DFT results

Within r2SCAN meta-GGA, Si substituting for Al at the Σ7 (321)[-111] symmetric tilt grain boundary in CsCl-type NiAl (substituting on the most open Al site, one solute atom per 0.92 nm²) (remark: not checked against measurements) is found to have an energy change on moving the solute from a substitutional site in bulk NiAl to the segregation site of 0.09 eV.